DFT results

According to RPBE, an individual Si atom on the (111) surface of Ni has a nearest-neighbor Ni distance at the lowest-energy site of 2.23 Å, an elevation above the unadsorbed surface's outermost atom at the energetically lowest site of 1.68 Å, a Bader charge at the preferred adsorption site of 0.48 e, an absolute value of the Hirshfeld-projected spin moment on the adatom, most stable site of 0.11 μ_B and an energy cost of moving from the fcc to the hcp hollow of -0.011 eV.